## Si2N2O [Cmc21], Ni on Si's site, charge +1, spin 5/2, about C1 symmetry, nucleus: N with 2 Si at 1.75 Å and 1 Ni at 1.89 Å, 1.89 Å from the atom with the most spin, mean of 2 alike
HSE06 results
isotropic hyperfine parameter A_iso of ¹⁴N: 12.4 MHz
nitrogen-14 anisotropic hyperfine parameter (A∥ − a)/2: 5.73 MHz
¹⁴N nuclear quadrupole coupling constant: 3.31 MHz
quadrupolar asymmetry parameter η_Q: 0.17
spin density integrated over the atom's Voronoi cell: 0.787 electrons
s contribution to the site's PAW-sphere spin magnetisation: 0.030 electrons

## hydroxylated m-ZrO₂(001) (7.5 μ-OH per nm²), band of the bend of OH bonded to two Zr (the highest in wavenumber of 3 such; 3 modes per cell) at the reacting site before the step O-H* + MoO2Cl2 → O-MoO2Cl* + HCl, A_cell = 1.1 nm²
rev-vdW-DF2 results
remark: such values missed their lab check in r2SCAN+rVV10
intensity-weighted average harmonic wavenumber: 1014 1/cm

## amorphous In-Ga-Zn oxide (In:Ga:Zn = 4:1:1), O atom (bonded to 2 In and 1 Ga at 1.84 to 2.13 Å), defect-free, quenched sample 7
LAK on r2SCAN geometries results
remark: such values missed their lab check; a learned potential made the glass
¹⁷O C_Q: 5.05 MHz

## cubic SiC (3C, F-43m) with 6.25% of the silicon atoms replaced by vanadium (3.0×10²¹ cm⁻³), periodic impurity array (q = 0), undoped r2SCAN latt. params., site sym. -42m, w/o SOC
HSE06 on r2SCAN geometries results
remark: not checked against measurements; another form is close in energy, and other methods may prefer it
mean energy of the lowest majority-spin V d level in the conduction band above the valence band edge: 3.38 eV
onset of the lowest majority-spin V d-derived states in the conduction band above the VBM: 2.91 eV
top of the lowest vanadium d level, majority spin, in the conduction band, above the valence band edge: 3.98 eV
occupied fraction of the lowest V d-derived majority-spin level inside the conduction band: 0.0 %
share on V of the lowest majority-spin V d level in the conduction band: 62 %

## V_Ga near the interface of pseudomorphic In₀.₅Ga₀.₅As on InP(001), d = 8.1 Å from interface 1 into In₀.₅Ga₀.₅As, NN: 4 As
TASK results
remark: one site in one model; shallow levels aren't counted; the defect moves or rebonds away from this site
charge state with minimum formation energy at the In₀.₅Ga₀.₅As VBM: 1 e
stable charge q at the In₀.₅Ga₀.₅As conduction-band edge Fermi level position: -3 e

## cubic CuPd [Pm3̄m], tensile loading in the [100] direction, uniaxial stress state
r2SCAN results
remark: past the first instability in r2SCAN
σ_true (tension, ε = 7.5%): 1.71 GPa
σ_true (tension, ε = 8.8%): 1.68 GPa
σ_true (tension, ε = 10%): 1.43 GPa

## zircon (ZrSiO₄), defect pair of a N-for-O substitution and a N-for-O substitution, charge 0, atom: N with 1 N at 1.52 Å, 1 Si at 1.74 Å and 2 Zr at 2.24 to 2.27 Å, part of the defect
HSE06 ΔSCF on r2SCAN geometries results
remark: such values missed their lab check
ΔE_B(N 1s) relative to N_O (q = -1): 2.85 eV

## interstitial oxygen near the interface between amorphous SiO₂ and amorphous InGaZnO₄ in model 2, 1.1 Å from interface 2 on the a-SiO₂ side, q = +1: 1 In + 1 O neighbours, q = -2: 3 In neighbours, E_F = E_VBM(a-InGaZnO₄), O₂ molecule as reference
HISS results
remark: one site in one model; includes a wider rearrangement of the stack; the defect moves or rebonds away from this site; not checked against measurements
formation energy of the -2 charge state: 5.70 eV

## gas-phase reaction Ti(NH₂)₃F + NH₃ → Ti(NH₂)₄ + HF
CCSD(T)//ωB97X-D3(BJ) results
remark: the same calculation in ωB97M-V missed its lab check on transition metals' reaction enthalpies
enthalpy of reaction at 298 K: 108.2 kJ/mol

## HCHO* → CH₂* + O* on Ir(111) precovered with 1.9 hfac nm⁻², 1.61 nm² cell, hfac: hexafluoroacetylacetonate
r2SCAN+rVV10//rev-vdW-DF2 results
remark: the same calculation in rev-vdW-DF2 missed its lab check on clean surfaces' barriers
energy barrier for the surface reaction from the adsorbed initial state: 1.21 eV
activation barrier for the back reaction starting from separately adsorbed products: 1.29 eV

## amorphous InGaZnO_x (In/Ga/Zn molar ratio 1/3/6), O atom (bonded to 1 In, 1 Ga and 2 Zn; to 1 In, 1 Ga and 1 Zn without the defect; 2.98 Å from the defect) at an O vacancy (charge +2; the missing O was bonded to 1 Ga and 2 Zn; nearest metals Zn at 2.3 Å, Zn at 2.4 Å, Zn at 2.9 Å, Ga at 3.0 Å and Ga at 3.1 Å)
LAK on r2SCAN geometries results
remark: such values missed their lab check; a learned potential made the glass; includes a lasting rearrangement of the glass; the sign means little, as η is near 1
¹⁷O C_Q: -3.19 MHz

## one B atom on free-standing monolayer 1H-WSe2 with two Se vacancies, one in each face and as close as they can be, at the transition state for passing through
r2SCAN+rVV10 results
remark: bonds of the sheet break open
distance to the membrane center plane: 0.00 angstrom
partial charge on B (Bader): -0.72 e
site-projected magnetic moment of B inside its PAW sphere: 0.04 μ_B
distance from the guest B to the nearest W atom in the sheet: 2.00 angstrom
largest shift in position of a sheet atom: 0.45 angstrom
distortion energy of the sheet: 2.19 eV

## amorphous InGaO_x (In/Ga = 1/1), O atom (bonded to 1 In and 2 Ga; 3.97 Å from the defect) at interstitial H (charge +1; as a hydroxyl; nearest metals Ga at 2.3 Å, Ga at 2.5 Å, In at 2.7 Å, In at 2.8 Å and Ga at 3.3 Å)
r2SCAN results
remark: not checked against measurements; a learned potential made the glass; includes a lasting rearrangement of the glass; without the cell's charged background, about 0.2 eV higher per unit of positive charge; with the core hole its sign may differ
O 1s binding energy shift without final-state effects, relative to the O average in the defect-free film: -0.06 eV
defect-induced initial-state shift in the O 1s binding energy of the same atom: 0.20 eV

## fluorinated α-Al2O3(0001), with 15.3 F per nm², ligand transfer F* + TiCl4 → Cl* + TiFCl3, which hands Cl to a top Al atom (originally bonded to 3 O and 3 F; already with 2 Cl in place of as many F), 1.37 nm² cell
HSE06-D3(BJ)//r2SCAN+rVV10 results
remark: r2SCAN+rVV10 missed its lab check on barriers; a higher saddle may lie on the way; a lower path may exist; a surface atom is also pulled from its site; the saddle may be that of another motion
intrinsic barrier from the adsorbed state: 2.12 eV
saddle-point energy relative to the separated reactants: 1.59 eV
E_a,reverse relative to an intermediate: 0.71 eV

## cubic scandium oxide, Ar at an interstitial site
HSE06 results
remark: the carriers may be the host's own; a lower state may be missing; the host's gap may be too narrow; this method missed its lab check
(0/-1) defect level above the top of the valence band: 5.24 eV
(0/-1) defect level below the bottom of the conduction band: 0.47 eV

## W(110), with half a layer of O in threefold hollows (2×1), S atom (in SH; bonded to H, and to 3 W of the surface) of the adsorbed product of the step H2S → SH* + H* (H2S dissociates at a bond to H), coverage 0.88 per nm²
PBEsol ΔSCF on r2SCAN+rVV10 geometries results
remark: not checked against measurements; the product may have lower forms
XPS chemical shift of S 2p3/2 vs. S bonded to 2 H in H₂S(g) (adsorbate-free surface work function added): -2.62 eV

## uncovered (111) face of aluminum, band of the antisymmetric deformation of CH3 bonded to Al (mixed with the antisymmetric deformation of CH3 bonded to Si; 2 modes per cell) at the reacting site after the step SiMe3* → SiMe2* + Me* (earlier: SiMe3(NMe2) dissociates at its bond to NMe2), A_cell = 1.1 nm²
rev-vdW-DF2 results
remark: not checked against measurements; the product may have lower forms
out-of-plane IR intensity per cell: 0.1 km/mol

## triclinic Ge₄Se₃S [P1̄], W-for-Ge substitution, ordered alloy, Wyckoff position 2i with 1 S and 2 Se neighbors at an average distance of 2.53 Å
HSE06 results
remark: spin-orbit coupling matters here, and is left out; less sure for a partly filled d or f shell; a charge may not be stable
(-1/-2) defect level above the top of the valence band: 1.28 eV
(-1/-2) defect level below the bottom of the conduction band: 0.18 eV

## the reaction AlH(CH3)2* → AlH(CH3)* + CH3* on Al/Co-terminated CoAl(110) precovered with 3.3 CH2CHCH2 per nm², 0.91 nm² cell
optB88-vdW//rev-vdW-DF2 results
remark: the same calculation in rev-vdW-DF2 missed its lab check on clean surfaces' barriers; the saddle has no imaginary mode on a rigid slab; the barrier may be too low, as DFT didn't follow the whole path
energy barrier for the surface reaction from the adsorbed initial state: 1.17 eV
activation barrier for the back reaction starting from separately adsorbed products: 1.79 eV
TS energy vs. gas-phase reactant: -1.17 eV

## P6_3mc InN with a substitutional Te_N concentration of 8.9×10²⁰ cm⁻³ (2.78% of N sites), periodic charge-neutral doping, pristine r2SCAN lattice constants, SOC not included
TASK on r2SCAN geometries results
remark: not checked against measurements
Fermi level position with respect to the conduction band edge (E_F − E_c): 1.522 eV

## bare Ge(100)-p(2×2), buckled-dimer reconstruction, reaction Ti(NMe2)4 → Ti(NMe2)3* + NMe2* (dissociative adsorption), lateral cell area of 1.28 nm²
rev-vdW-DF2//r2SCAN+rVV10 results
remark: not checked against measurements; a more strongly bound state lies off this path
E_ads before reaction (negative = bound): -1.40 eV

## SiI₂OCH(CH₃)₂ adsorbed on the (131) surface of C54-phase TiSi₂ with mixed Si/Ti termination (lattice parameters a < b < c)
optB88-vdW//rev-vdW-DF2 results
remark: the same calculation in rev-vdW-DF2 missed its lab check; some starts fell apart, so it may be short-lived
formation energy against CH₄(g), H₂O(g), SiH₄(g), HI(g) and H₂(g): -3.07 eV

## amorphous InZnO_x (In/Zn = 1/3), Zn atom (bonded to 4 O; 3.94 Å from the defect) at two interstitial H from a split H2 (charge 0; as one H on metal and a hydroxyl; the metals nearest to either H are Zn at 1.6 Å, Zn at 1.7 Å, Zn at 2.5 Å, Zn at 2.5 Å and In at 2.7 Å)
LAK on r2SCAN geometries results
remark: such values missed their lab check; a learned potential made the glass; includes a lasting rearrangement of the glass
QCC C_Q for Zn-67: -19.4 MHz

## Si(100)-(2×1), with one OH and one H on each dimer, and every OH on the same side of the row, Cl atom (in Cl2P; bonded to P; one of 2 alike) of reacted PCl3 (split into Cl2P (on Si) and Cl (on Si)), coverage 0.85 per nm²
r2SCAN ΔSCF on r2SCAN+rVV10 geometries results
remark: not checked against measurements; the surface is metastable, as it has a lower form; other products may be lower
Cl 2p3/2 core-electron binding energy shift (ΔCEBE) relative to Cl bound to P in an isolated PCl₃ molecule: -2.31 eV
initial-state contribution to the chlorine 2p3/2 chemical shift from chlorine bonded to phosphorus in PCl₃ vapour: -0.53 eV
screening contribution to the Cl 2p3/2 binding energy shift with respect to Cl bound to P in gaseous PCl₃: -1.78 eV

## amorphous InGaO_x (In/Ga = 1/2), Ga atom (bonded to 4 O at 1.86 to 1.92 Å), defect-free, melt-quenched sample 3
r2SCAN with semicore states results
remark: such values missed their lab check; a learned potential made the glass
quadrupole interaction constant C_Q of the ⁷¹Ga nucleus: -12.3 MHz

## cation-codoped polar orthorhombic ZrO₂ containing Mg (3.12% of cation sites) and Mo (3.12% of cation sites), zero pressure, single Zr₃₀MgMoO₆₄ SQS realization, uniform (no nucleation or domain walls) switching via Pbcm with through-plane O displacement past the cations
PBEsol results
remark: the same calculation in r2SCAN+rVV10 missed its lab check; real films switch at far lower fields
forward-switching intrinsic E_c, from the steepest gradient of the energy–polarization path: 14.3 MV/cm
E_c (intrinsic, max. path slope, backward): 14.3 MV/cm

## Ru(0001) without adsorbates, one impact of a neutral 50 eV Ar atom, θ_i = 0° from the normal, aim point 0.1 Å off the center of the widest top-layer gap, impact parameter b = 1.46 Å (top Ru) and 1.58 Å (top Ru), T_slab = 0 K, depth = 0 at the topmost host atom, positive downward
r2SCAN molecular dynamics results
remark: one trajectory, not a mean
depth of the incident particle at 28.8 fs: -0.01 angstrom
depth of the incident particle at 38.7 fs: 0.68 angstrom
depth of the incident particle at 59.6 fs: 0.10 angstrom
depth of the incident particle at 87.7 fs: -1.21 angstrom
depth of the incident particle at 114 fs: -2.51 angstrom
depth of the incident particle at 140.1 fs: -3.81 angstrom

## IrAl [Pm-3m], Fe migration by the vacancy mechanism, on Ir's site, paired with a vacancy of Ir
optB86b-vdW on r2SCAN geometries results
remark: not checked against measurements; an upper bound; activation energies built on it missed their lab check
barrier to long-range 3D migration: 4.43 eV
highest saddle-point energy for solute jumps, relative to the most stable solute–vacancy pair: 3.40 eV

## non-crystalline InGaZnO₄ formed by cooling at 3 kelvin per picosecond, Ga atom (bonded to 4 O at 1.81 to 1.88 Å) (the 3rd highest in coupling of 3 such), defect-free, melt-quenched sample 6
LAK on r2SCAN geometries results
remark: such values missed their lab check; a learned potential made the glass
quadrupole interaction constant C_Q of the ⁷¹Ga nucleus: -15.3 MHz

## β-Si₃N₄(101̄0) with 4.5 NH₂ and 4.5 NH per nm², after replacing 4.5 NH₂ per nm² by Cl, A = 1.32 nm² per surface cell
r2SCAN+rVV10 results
avg. Bader partial charge, added Cl on 1 Si: -0.79 e
mean Cl-Si bond length for added Cl bonded to 1 Si: 2.056 angstrom

## hydrogenated amorphous silicon carbide (SiC:H) with 42% H (modelled as Si40C44H60), reaction Si-H + CH3OH → Si-OCH3 + H2 of one molecule with one Si-H bond, at one 1.5 Å bond picked for a low transition state and for a low product, with the attacked Si bonded to 1 H and 3 C, and the leaving H to 1 Si
PBE0-D3(BJ) on r2SCAN+rVV10 geometries results
remark: the glass is a bond-switching model
computed supercell bandgap at the Γ point prior to insertion of the molecule: 4.32 eV
computed zone-centre energy gap of the cell before the neighbouring molecule reacts: 4.34 eV
computed transition-state band gap at Γ: 4.31 eV
computed supercell band gap at Γ in the product state: 4.34 eV

## amorphous Ga-Zn oxide (Ga:Zn = 1:1), Zn atom (bonded to 4 O; 3.96 Å from the defect) at an O vacancy (charge 0; the missing O was bonded to 2 Ga and 1 Zn; nearest metals Ga at 1.4 Å, Zn at 1.9 Å, Ga at 2.0 Å, Ga at 3.3 Å and Ga at 3.4 Å)
HSE06 on r2SCAN geometries results
remark: such values missed their lab check; a learned potential made the glass
QCC C_Q for Zn-67: -26.8 MHz